DFT results

With HSE06 ΔSCF on r2SCAN+rVV10 geometries, we obtain for a surface Zn atom (bonded to 3 O, and to F of the adsorbate; 0.2 Å above the adsorbate-free surface's top heavy atom; one of 2 alike) beside reacted ClF3 (split into ClF2 (on O and Zn) and F (on Zn)) on adsorbate-free wurtzite-type ZnO(10-10) (surface concentration Γ = 0.75 nm⁻²) (remark: its lab check passed, but had no case like this; its calibration, in a metal, may not carry over; other products may be lower) a BE(Zn 2p3/2) relative to E_vac of the surface prior to adsorption (single-line experimental calibration) of 1027.06 eV.